Relaxed structures from a DFT study of interstitial F at the perfect 60° dislocation in Si (Fd-3m)

They can include metastable forms and reference structures, such as a clean host or a free molecule. Learned potentials proposed many of the starting structures, and made any amorphous part.

The defect in the dipole's cell (FSi576, charge +1, net moment 0.9 μB), relaxed in r2SCAN:
577
Lattice="18.2425 -18.9558 -1.0481 21.6862 18.9558 0.6063 0 0 15.3992" pbc="T T T"
Si 17.621 -2.758 -0.06
Si 23.815 -0.407 -0.148
Si 25.941 0.473 -0.088
Si 19.824 -16.2 0.008
Si 22.109 -15.4 0.022
Si 15.47 -3.595 0.006
Si 22.096 -3.56 -0.027
Si 24.307 -2.745 -0.002
Si 15.471 -15.434 0.058
Si 15.633 -13.082 0.131
Si 22.274 -13.032 0.072
Si 17.84 -12.251 0.086
Si 24.547 -12.268 0.113
Si 17.888 -9.89 0.106
Si 24.592 -9.874 0.111
Si 20.099 -9.085 0.083
Si 13.496 -6.833 0.143
Si 20.044 -6.721 0.053
Si 26.836 -6.649 0.128
Si 15.638 -5.949 0.085
Si 22.255 -5.926 0.053
Si 11.296 -3.176 0.141
Si 13.539 -9.152 0.171
Si 26.847 -9.073 0.171
Si 29.088 -5.759 0.194
Si 29.076 -3.308 0.155
Si 11.34 -9.886 0.338
Si 10.89 -0.928 0.33
Si 31.511 -2.632 0.367
Si 9.127 -6.143 0.477
Si 38.802 -0.425 0.514
Si 32.133 -0.308 0.492
Si 34.448 0.406 0.516
Si 6.913 -6.79 0.598
Si 9.143 -3.858 0.589
Si 34.932 2.735 0.718
Si 4.993 -2.744 0.754
Si 30.819 3.836 0.895
Si 33.028 6.764 0.875
Si 5.437 -0.409 0.967
Si 7.71 0.314 1.037
Si 1.15 0.412 0.973
Si 30.813 6.121 1.002
Si 8.4 2.624 1.134
Si 28.599 9.86 1.129
Si 28.701 3.046 1.252
Si 10.84 3.295 1.343
Si 10.839 5.749 1.298
Si 26.463 6.765 1.285
Si 13.085 9.066 1.318
Si 26.411 9.095 1.279
Si 24.305 13.064 1.342
Si 17.674 5.915 1.433
Si 24.299 5.934 1.389
Si 13.092 6.64 1.362
Si 19.887 6.71 1.429
Si 19.836 9.074 1.399
Si 15.341 9.867 1.376
Si 22.048 9.876 1.371
Si 22.097 12.236 1.393
Si 15.388 12.262 1.375
Si 17.664 13.023 1.413
Si 24.462 15.416 1.418
Si 15.618 2.729 1.497
Si 22.308 2.745 1.538
Si 17.827 3.55 1.516
Si 24.46 3.586 1.476
Si 17.833 15.391 1.464
Si 20.119 16.188 1.475
Si 29.122 0.82 1.566
Si 13.969 -0.453 1.676
Si 20.519 -0.413 1.736
Si 16.108 0.392 1.666
Si 22.692 0.401 1.75
Si 27.181 -0.339 1.828
Si 18.754 -15.401 1.941
Si 18.747 -3.566 1.883
Si 14.371 -2.803 1.924
Si 20.932 -2.76 1.875
Si 16.516 -16.238 1.963
Si 18.928 -13.039 2.001
Si 21.166 -12.238 1.997
Si 21.216 -9.87 2.008
Si 16.796 -9.095 2.036
Si 23.454 -9.083 2.026
Si 16.734 -6.742 2.012
Si 23.412 -6.704 1.991
Si 18.919 -5.927 1.969
Si 25.647 -5.893 2.031
Si 12.359 -3.906 2.046
Si 25.528 -3.513 1.957
Si 27.773 -2.647 2.029
Si 14.583 -12.258 2.066
Si 14.613 -9.922 2.094
Si 27.973 -9.917 2.115
Si 30.226 -6.616 2.144
Si 12.433 -6.188 2.12
Si 32.517 -5.878 2.249
Si 10.236 -9.165 2.3
Si 32.638 -3.491 2.289
Si 34.986 -2.759 2.348
Si 10.228 -6.865 2.364
Si 35.486 -0.425 2.426
Si 37.762 0.381 2.447
Si 31.261 0.697 2.438
Si 5.865 -5.965 2.544
Si 8.125 -2.949 2.546
Si 5.939 -3.639 2.648
Si 33.978 3.622 2.674
Si 10.843 -0.895 2.775
Si 31.778 2.955 2.778
Si 34.065 5.95 2.775
Si 2.196 -0.397 2.897
Si 4.481 0.408 2.935
Si 8.566 -0.667 2.959
Si 4.955 2.745 2.994
Si 29.716 6.827 2.967
Si 29.696 9.128 3.029
Si 7.3 3.469 3.061
Si 7.42 5.86 3.095
Si 27.56 6.01 3.205
Si 9.708 6.603 3.2
Si 11.961 9.906 3.226
Si 25.318 9.912 3.198
Si 25.35 12.244 3.246
Si 12.145 2.629 3.323
Si 27.671 3.675 3.281
Si 14.282 5.882 3.308
Si 16.517 6.695 3.345
Si 23.193 6.727 3.311
Si 16.48 9.075 3.309
Si 23.138 9.081 3.288
Si 18.719 9.861 3.323
Si 18.773 12.23 3.334
Si 21.014 13.029 3.327
Si 25.568 2.781 3.407
Si 14.391 3.499 3.385
Si 21.174 3.558 3.442
Si 21.007 5.917 3.358
Si 21.193 15.39 3.389
Si 23.436 16.221 3.368
Si 12.684 0.311 3.503
Si 18.988 2.751 3.462
Si 17.211 -0.419 3.635
Si 19.374 0.403 3.632
Si 23.896 -0.399 3.699
Si 26.063 0.469 3.724
Si 22.098 -3.556 3.822
Si 17.629 -2.762 3.797
Si 19.824 -16.197 3.856
Si 15.478 -15.431 3.902
Si 22.105 -15.393 3.869
Si 22.273 -13.027 3.92
Si 17.844 -12.251 3.935
Si 20.1 -9.084 3.931
Si 20.045 -6.719 3.899
Si 15.638 -5.953 3.941
Si 22.258 -5.923 3.902
Si 15.481 -3.598 3.851
Si 11.218 -2.995 3.854
Si 24.314 -2.745 3.85
Si 15.636 -13.076 3.972
Si 24.545 -12.264 3.96
Si 17.889 -9.889 3.955
Si 24.592 -9.871 3.96
Si 26.848 -9.073 4.021
Si 13.51 -6.87 4.048
Si 26.838 -6.649 3.979
Si 29.092 -5.764 4.045
Si 29.083 -3.316 4.007
Si 13.545 -9.18 4.051
Si 11.339 -9.902 4.194
Si 31.522 -2.653 4.212
Si 9.136 -6.095 4.314
Si 32.158 -0.34 4.306
Si 6.921 -6.755 4.44
Si 9.134 -3.797 4.413
Si 38.808 -0.43 4.359
Si 34.464 0.401 4.359
Si 5.017 -2.746 4.619
Si 34.941 2.735 4.566
Si 33.019 6.747 4.732
Si 1.135 0.416 4.812
Si 30.806 3.795 4.767
Si 5.537 -0.421 4.858
Si 30.803 6.09 4.858
Si 7.88 0.293 4.976
Si 8.433 2.63 4.995
Si 28.599 9.893 4.973
Si 26.432 6.839 5.094
Si 26.398 9.154 5.106
Si 10.855 3.303 5.202
Si 10.846 5.753 5.153
Si 24.298 5.938 5.23
Si 13.096 6.641 5.214
Si 13.087 9.066 5.171
Si 19.835 9.074 5.248
Si 15.344 9.863 5.228
Si 22.048 9.878 5.22
Si 22.098 12.239 5.244
Si 15.392 12.255 5.229
Si 24.31 13.06 5.194
Si 15.605 2.73 5.343
Si 28.721 2.959 5.262
Si 24.454 3.583 5.318
Si 17.669 5.913 5.283
Si 19.883 6.709 5.278
Si 17.667 13.017 5.263
Si 17.837 15.383 5.313
Si 24.477 15.416 5.276
Si 20.12 16.185 5.322
Si 22.301 2.752 5.378
Si 17.82 3.545 5.364
Si 13.834 -0.498 5.498
Si 15.999 0.381 5.5
Si 20.536 -0.412 5.567
Si 22.7 0.409 5.564
Si 18.753 -3.568 5.736
Si 20.936 -2.759 5.725
Si 27.239 -0.325 5.702
Si 16.523 -16.233 5.811
Si 18.76 -15.401 5.794
Si 21.169 -12.238 5.849
Si 23.413 -6.703 5.841
Si 18.927 -5.927 5.82
Si 12.286 -3.735 5.809
Si 25.535 -3.508 5.807
Si 14.373 -2.805 5.762
Si 18.931 -13.04 5.852
Si 14.598 -12.272 5.92
Si 21.217 -9.869 5.858
Si 16.802 -9.093 5.886
Si 23.455 -9.082 5.877
Si 16.744 -6.738 5.862
Si 12.386 -6.059 5.936
Si 25.648 -5.89 5.883
Si 27.784 -2.64 5.878
Si 14.631 -9.946 5.953
Si 27.974 -9.913 5.966
Si 30.23 -6.612 5.997
Si 10.24 -9.141 6.14
Si 32.522 -5.877 6.101
Si 32.649 -3.491 6.142
Si 10.22 -6.839 6.203
Si 34.997 -2.761 6.197
Si 35.513 -0.429 6.269
Si 37.783 0.382 6.294
Si 31.385 0.657 6.254
Si 5.881 -5.955 6.401
Si 8.187 -2.947 6.42
Si 29.099 0.879 6.391
Si 5.984 -3.626 6.512
Si 34.008 3.628 6.529
Si 31.821 2.944 6.628
Si 34.078 5.953 6.626
Si 2.17 -0.397 6.727
Si 4.438 0.418 6.745
Si 4.952 2.75 6.836
Si 29.706 6.858 6.802
Si 8.768 -0.722 6.916
Si 7.298 3.483 6.901
Si 7.418 5.87 6.941
Si 29.699 9.155 6.868
Si 27.503 6.169 7.025
Si 9.707 6.61 7.05
Si 27.573 3.885 7.058
Si 23.14 9.084 7.137
Si 11.963 9.91 7.078
Si 25.322 9.916 7.057
Si 25.361 12.251 7.101
Si 12.149 2.599 7.183
Si 25.559 2.791 7.247
Si 14.39 3.49 7.24
Si 14.28 5.875 7.162
Si 21.009 5.918 7.206
Si 16.515 6.692 7.197
Si 23.195 6.73 7.157
Si 16.479 9.072 7.162
Si 18.718 9.859 7.174
Si 18.771 12.227 7.187
Si 21.011 13.026 7.178
Si 21.185 15.387 7.239
Si 23.423 16.219 7.212
Si 18.987 2.751 7.308
Si 21.173 3.558 7.289
Si 17.204 -0.415 7.447
Si 12.749 0.286 7.428
Si 23.819 -0.399 7.526
Si 19.378 0.403 7.455
Si 25.961 0.446 7.528
Si 17.62 -2.757 7.64
Si 19.828 -16.201 7.711
Si 22.111 -15.4 7.723
Si 15.47 -3.593 7.705
Si 22.1 -3.556 7.671
Si 24.309 -2.736 7.694
Si 15.494 -15.43 7.759
Si 15.644 -13.078 7.83
Si 22.276 -13.031 7.772
Si 24.549 -12.266 7.814
Si 17.848 -12.247 7.786
Si 17.892 -9.887 7.805
Si 24.594 -9.871 7.812
Si 20.102 -9.082 7.782
Si 13.498 -6.828 7.842
Si 20.047 -6.718 7.752
Si 26.842 -6.642 7.83
Si 15.639 -5.946 7.785
Si 22.258 -5.922 7.753
Si 11.297 -3.172 7.841
Si 13.542 -9.146 7.87
Si 26.85 -9.069 7.872
Si 29.096 -5.751 7.897
Si 29.095 -3.296 7.858
Si 11.343 -9.875 8.037
Si 10.889 -0.925 8.031
Si 31.546 -2.629 8.06
Si 9.127 -6.137 8.177
Si 38.811 -0.427 8.224
Si 32.267 -0.327 8.151
Si 34.533 0.397 8.217
Si 6.912 -6.778 8.298
Si 9.143 -3.853 8.289
Si 34.966 2.734 8.418
Si 4.992 -2.746 8.455
Si 30.801 3.86 8.572
Si 33.03 6.777 8.571
Si 5.433 -0.409 8.668
Si 7.708 0.314 8.738
Si 1.156 0.41 8.678
Si 30.813 6.142 8.686
Si 29.078 0.915 8.834
Si 8.399 2.623 8.834
Si 28.595 9.874 8.828
Si 28.644 3.164 8.953
Si 10.84 3.295 9.044
Si 10.84 5.749 8.999
Si 26.42 6.846 8.983
Si 13.086 9.067 9.022
Si 26.389 9.155 8.979
Si 24.306 13.06 9.044
Si 17.675 5.917 9.134
Si 24.288 5.938 9.083
Si 13.093 6.64 9.064
Si 19.888 6.711 9.128
Si 19.837 9.075 9.099
Si 15.343 9.865 9.08
Si 22.049 9.877 9.07
Si 22.097 12.237 9.093
Si 15.391 12.259 9.084
Si 17.667 13.02 9.117
Si 24.461 15.414 9.119
Si 15.619 2.73 9.197
Si 22.293 2.751 9.229
Si 17.828 3.551 9.215
Si 24.444 3.583 9.16
Si 17.837 15.388 9.172
Si 20.123 16.187 9.178
Si 13.971 -0.451 9.377
Si 20.515 -0.412 9.424
Si 16.11 0.393 9.367
Si 22.685 0.408 9.424
Si 27.197 -0.271 9.474
Si 18.759 -15.399 9.645
Si 18.748 -3.565 9.581
Si 14.372 -2.801 9.624
Si 20.932 -2.758 9.572
Si 16.523 -16.236 9.669
Si 18.931 -13.037 9.702
Si 21.169 -12.235 9.697
Si 21.22 -9.866 9.707
Si 16.798 -9.093 9.735
Si 23.457 -9.075 9.725
Si 16.736 -6.74 9.711
Si 23.419 -6.695 9.689
Si 18.92 -5.925 9.668
Si 25.653 -5.875 9.73
Si 12.36 -3.903 9.746
Si 25.544 -3.488 9.65
Si 27.784 -2.59 9.716
Si 14.585 -12.255 9.761
Si 14.615 -9.919 9.792
Si 27.974 -9.915 9.816
Si 30.225 -6.607 9.85
Si 12.435 -6.184 9.819
Si 10.238 -9.156 9.998
Si 32.516 -5.869 9.955
Si 32.638 -3.48 10.001
Si 31.228 0.723 9.952
Si 10.229 -6.858 10.063
Si 34.988 -2.757 10.053
Si 5.865 -5.965 10.248
Si 8.125 -2.949 10.248
Si 35.501 -0.426 10.153
Si 37.772 0.382 10.161
Si 5.939 -3.638 10.35
Si 31.781 2.955 10.425
Si 33.981 3.625 10.354
Si 10.843 -0.894 10.476
Si 34.068 5.953 10.465
Si 2.195 -0.4 10.604
Si 4.481 0.407 10.639
Si 8.565 -0.666 10.659
Si 4.955 2.745 10.696
Si 29.715 6.842 10.656
Si 29.698 9.14 10.725
Si 7.3 3.469 10.762
Si 7.42 5.861 10.795
Si 27.591 3.803 10.917
Si 27.528 6.106 10.883
Si 9.708 6.605 10.9
Si 11.961 9.912 10.928
Si 25.314 9.921 10.921
Si 12.147 2.629 11.024
Si 14.284 5.881 11.009
Si 16.519 6.695 11.047
Si 23.191 6.727 11.012
Si 16.481 9.075 11.014
Si 23.137 9.081 10.99
Si 18.721 9.86 11.026
Si 18.774 12.229 11.039
Si 25.348 12.25 10.958
Si 21.015 13.027 11.03
Si 25.54 2.797 11.101
Si 14.394 3.499 11.086
Si 21.173 3.558 11.143
Si 21.006 5.917 11.061
Si 21.193 15.389 11.094
Si 23.437 16.217 11.072
Si 12.685 0.31 11.205
Si 18.988 2.751 11.163
Si 17.218 -0.418 11.335
Si 19.383 0.404 11.33
Si 23.876 -0.389 11.367
Si 26.031 0.478 11.387
Si 22.101 -3.553 11.518
Si 17.631 -2.762 11.497
Si 24.314 -2.734 11.54
Si 19.823 -16.197 11.561
Si 15.468 -15.428 11.6
Si 22.104 -15.392 11.571
Si 22.273 -13.026 11.621
Si 17.842 -12.25 11.634
Si 20.1 -9.083 11.63
Si 20.046 -6.717 11.598
Si 15.64 -5.952 11.64
Si 22.259 -5.92 11.6
Si 15.483 -3.597 11.551
Si 11.218 -2.995 11.555
Si 15.632 -13.074 11.67
Si 24.545 -12.262 11.66
Si 17.889 -9.889 11.654
Si 24.592 -9.869 11.659
Si 13.547 -9.177 11.749
Si 26.848 -9.068 11.72
Si 13.512 -6.868 11.747
Si 26.838 -6.643 11.677
Si 29.085 -5.741 11.746
Si 29.074 -3.284 11.702
F 29.26 -0.07 11.712
Si 11.342 -9.897 11.89
Si 31.508 -2.603 11.905
Si 9.136 -6.096 12.016
Si 32.077 -0.254 11.953
Si 34.413 0.42 12.048
Si 6.923 -6.76 12.143
Si 9.135 -3.798 12.114
Si 38.802 -0.428 12.075
Si 5.018 -2.747 12.322
Si 34.928 2.741 12.257
Si 30.823 3.811 12.418
Si 33.025 6.753 12.422
Si 1.132 0.417 12.52
Si 30.812 6.101 12.539
Si 5.539 -0.421 12.56
Si 7.881 0.293 12.676
Si 8.434 2.63 12.695
Si 28.602 9.887 12.678
Si 28.704 3.018 12.77
Si 26.439 6.83 12.825
Si 26.402 9.147 12.826
Si 10.856 3.303 12.902
Si 10.847 5.754 12.853
Si 24.297 5.942 12.934
Si 13.097 6.642 12.913
Si 13.087 9.068 12.87
Si 15.343 9.867 12.93
Si 22.049 9.876 12.924
Si 22.1 12.237 12.947
Si 15.389 12.261 12.932
Si 24.311 13.059 12.906
Si 15.607 2.729 13.045
Si 24.444 3.589 13.02
Si 17.671 5.911 12.986
Si 19.885 6.706 12.982
Si 19.836 9.072 12.952
Si 17.665 13.02 12.966
Si 17.833 15.387 13.02
Si 24.478 15.415 12.982
Si 20.117 16.186 13.026
Si 29.053 0.75 13.137
Si 22.297 2.751 13.083
Si 17.824 3.543 13.067
Si 13.837 -0.499 13.198
Si 16.004 0.38 13.201
Si 20.548 -0.41 13.27
Si 22.716 0.409 13.266
Si 18.754 -3.568 13.435
Si 20.938 -2.759 13.423
Si 16.506 -16.232 13.512
Si 18.749 -15.402 13.494
Si 21.165 -12.24 13.548
Si 23.41 -6.704 13.54
Si 18.927 -5.928 13.519
Si 12.286 -3.739 13.509
Si 25.526 -3.511 13.504
Si 14.372 -2.808 13.462
Si 27.067 -0.326 13.458
Si 18.925 -13.041 13.552
Si 14.588 -12.278 13.618
Si 21.215 -9.871 13.558
Si 16.799 -9.096 13.586
Si 23.453 -9.084 13.576
Si 16.743 -6.74 13.562
Si 12.384 -6.064 13.636
Si 25.643 -5.892 13.58
Si 27.762 -2.624 13.583
Si 14.626 -9.951 13.652
Si 27.973 -9.911 13.664
Si 30.225 -6.606 13.691
Si 10.238 -9.152 13.839
Si 32.513 -5.858 13.798
Si 32.629 -3.463 13.835
Si 10.218 -6.848 13.903
Si 34.98 -2.749 13.897
Si 35.455 -0.412 13.969
Si 37.746 0.386 13.998
Si 31.242 0.698 13.987
Si 5.883 -5.959 14.103
Si 8.187 -2.949 14.121
Si 5.985 -3.629 14.213
Si 33.976 3.617 14.219
Si 31.774 2.956 14.318
Si 34.066 5.944 14.322
Si 2.173 -0.395 14.429
Si 4.44 0.419 14.446
Si 4.953 2.751 14.536
Si 29.72 6.829 14.502
Si 8.769 -0.724 14.616
Si 7.299 3.484 14.601
Si 7.419 5.871 14.639
Si 29.7 9.132 14.569
Si 27.631 3.743 14.731
Si 27.542 6.058 14.718
Si 9.707 6.611 14.748
Si 23.143 9.081 14.841
Si 11.961 9.914 14.775
Si 25.33 9.902 14.776
Si 25.366 12.24 14.811
Si 12.149 2.598 14.882
Si 14.39 3.489 14.939
Si 14.28 5.874 14.86
Si 21.013 5.915 14.911
Si 16.515 6.691 14.897
Si 23.199 6.728 14.864
Si 16.478 9.071 14.861
Si 18.717 9.858 14.874
Si 18.77 12.227 14.887
Si 21.01 13.026 14.879
Si 21.185 15.386 14.939
Si 23.422 16.222 14.913
Si 18.991 2.749 15.013
Si 25.552 2.796 14.952
Si 21.178 3.554 14.998
Si 17.211 -0.416 15.148
Si 12.749 0.284 15.127
Si 19.387 0.401 15.16
